ωB97M-V/SMD//B3LYP-D4 gives the first transition state in the aqueous cleavage of the Si-O bond of SiF3-OHf(OH)3 (a cluster model of a silicate of Hf) by water (helped by H3PO4) (3 further explicit waters, etchant at 1 mol/L, associative path; at this point: Si-O forms and 2 H transfers) a Wiberg bond order between the central Si and the leaving O of 0.79, a charge of the central Si in Knizia's intrinsic atomic orbital scheme of 2.00 e, an IAO-derived partial atomic charge on the O being displaced of -0.96 e and a Wiberg bond order of the Si–O bond being formed of 0.42.